First-principles data

r2SCAN predicts that corundum (Al2O3) has a formation energy of -3.3 eV atom⁻¹. In the lab, it shows a formation enthalpy of -1675.7 kJ/mol (α).

r2SCAN+U gives Co2PdF6 in P-31m an average volume per atom of 12 A^3/atom.